Calculated properties

Formula, Space group, Method, Bulk modulus [GPa]
trigonal Cd2STe2Zn, P3m1, Stillinger-Weber (force field), 52